LAK on r2SCAN geometries gives a Zn atom (neighbours O at 1.91, 1.99, 2.09 and 2.26 Å; H at 1.81 Å; nearest metal Zn at 2.81 Å; 1.81 Å from the defect) at an O vacancy holding one H (charge +1; as H on metal; the missing O was bonded to 2 In, 1 Ga and 1 Zn; nearest metals In at 2.1 Å, Zn at 2.2 Å, Ga at 2.2 Å, In at 2.8 Å and Ga at 3.3 Å) in a-InGaZnO4 obtained at a quenching rate of 3 K ps⁻¹ (remark: such values missed their lab check; a learned potential made the glass; includes a lasting rearrangement of the glass) an electric quadrupole interaction constant C_Q(⁶⁷Zn) of 22.7 MHz and an EFG asymmetry parameter η of 0.54.